r2SCAN run on YSn2 (space group Cmcm) finished: shear modulus = 40 GPa, Young's modulus = 100 GPa
r2SCAN run on cobalt monogermanide (space group P2_1/c) finished: shear modulus = 81 GPa, Young's modulus = 201 GPa
r2SCAN+rVV10 run on Ag2GaIO6 (space group R-3) finished: shear modulus = 60 GPa, Young's modulus = 161 GPa
r2SCAN run on FeInO3 (space group Pnma) finished: shear modulus = 79 GPa, Young's modulus = 209 GPa
r2SCAN+rVV10 run on LiAl(CO3)2·10H2O (space group P-1) finished: shear modulus = 13.1 GPa, Young's modulus = 32.4 GPa
PBEsol run on lithium iron arsenide (space group P4/nmm) finished: shear modulus = 43 GPa, Young's modulus = 106 GPa
r2SCAN+rVV10 run on HgReCl6 (space group C2) finished: shear modulus = 7 GPa, Young's modulus = 17 GPa
r2SCAN run on Mn3CoSi4 (space group R3) finished: shear modulus = 107 GPa, Young's modulus = 269 GPa
r2SCAN run on SmCr2Si2 (space group I4/mmm) finished: shear modulus = 71 GPa, Young's modulus = 173 GPa
r2SCAN+rVV10 run on ZrSbF7 (space group Cmme) finished: shear modulus = 20 GPa, Young's modulus = 54 GPa
r2SCAN+rVV10 run on PbBiO2Br (space group I4mm) finished: shear modulus = 29.5 GPa, Young's modulus = 75.2 GPa
r2SCAN+U run on Cu2FeSc2RhO7 (space group R3m) finished: shear modulus = 51 GPa, Young's modulus = 139 GPa